formula; space group; case; theory; DOS near E_F (about ±0.2 eV) [states/eV per atom]; strain energy [meV atom⁻¹]; mean in-plane stress (negative in compression) [GPa]
tetragonal Hf2Zr2NbN5; I4/mmm; +2% equibiaxial strain in (110); r2SCAN; 0.298; 17.55; 11.70